Simulation summary

(0001) beta-Si3N4 surface [P6_3/m, No. 176], 4.4 Å thick by PBE0@PBE => ionization potential 7.14 eV
monoclinic GaTe [C2/m, No. 12], 2D sheet, 2L by PBE+D3 => ionization potential 4.88 eV [experiment: GaTe (C2/m): ionisation energy 4.95 eV]
(11-20) ordered Ga0.5Al0.5P0.75As0.25 surface [R3m, No. 160], 7.9 Å thick by DFT (LDA) => ionization potential 5.58 eV
Cd2Hg2ZnTe5 [R3m], (11-20) surface, 4.6 Å film by DFT-PBE => ionization potential 5.27 eV
(11-20) ordered Ga0.75Al0.25As surface [P3m1, No. 156], 6.1 Å thick by PBE0@PBE => ionization potential 6.10 eV
ordered W0.5Mo0.5Te2 [Pmmn, No. 59], 2D sheet, 1 layer thick by rev-vdW-DF2 => ionization potential 4.97 eV
InGaSb2 [Pmn21], (100) surface, 4.5 Å film by DFT-PBEsol => ionization potential 4.86 eV
BaCl2, slab cut parallel to the (001) plane, thickness ≈ 9 Å, I substituted for the outermost Cl by optB88-vdW => ionization potential 6.62 eV
(110) zinc blende SnC surface [F-43m, No. 216], 5.3 Å slab, dangling bonds saturated with H by DFT (LDA) => ionization potential 4.80 eV
(10-10) WZ AlAs surface, 13.9 Å thick by DFT-PBEsol => ionization potential 5.36 eV [experiment: AlAs (F-43m): ionisation energy 6 eV]
ZrSe2, 2D sheet by HSE03 => ionization potential 5.92 eV
rutile MgF2 [P42/mnm], (100) surface, 11.6 Å film by DFT (LDA) => ionization potential 9.83 eV
(010) alpha-LiBO2 surface, 4.4 Å thick by DFT (r2SCAN) (remark: doubtful: the cell's symmetry or starting geometry may have kept it from a lower structure) => ionization potential 7.78 eV
Bi2Te3 [R-3m, No. 166], 2D sheet, 3L by hybrid DFT (HSE06) => ionization potential 5.17 eV [experiment: Bi2Te3 (R-3m): ionisation energy 5.3 eV (photoemission threshold)]
GeSb2S2Te2 [R3m], sheet, 1 layer by rev-vdW-DF2 (remark: doubtful) => ionization potential 5.34 eV
(10-10) wurtzite Si0.5Ge0.5 surface, 10.2 Å slab, dangling bonds saturated with H by optB88-vdW => ionization potential 4.70 eV
(100) ordered PbS0.5Se0.5 surface [P4/nmm, No. 129], 4.3 Å thick by DFT-PBEsol => ionization potential 4.84 eV
RbBr, slab cut parallel to the (001) plane, thickness ≈ 10 Å, Ag substituted for the outermost Rb by DFT-PBEsol => ionization potential 6.81 eV
(100) RuSeTe surface [Pmn2_1, No. 31], 9.9 Å thick by DFT-PBE => ionization potential 4.88 eV
(010) ordered Al0.25Ga0.75N surface [Cm, No. 8], 7.9 Å thick by DFT-PBE => ionization potential 5.75 eV
(100) ordered In0.8Al0.2P surface [Imm2, No. 44], 8.3 Å thick by DFT-PBE => ionization potential 5.35 eV
(10-10) wurtzite AlN surface [P6_3mc, No. 186], 16.2 Å thick by SCAN => ionization potential 5.88 eV [experiment: AlN (P63mc): ionisation energy 9.5 eV (air-exposed epitaxial film, unchanged after sputter and anneal, synchrotron ARUPS)]
argutite (GeO2), (110) surface, 12.7 Å thick by DFT (r2SCAN) => ionization potential 8.29 eV
H2FeO2 [P-3m1], sheet, 2 layers by vdW-DF => ionization potential 1.75 eV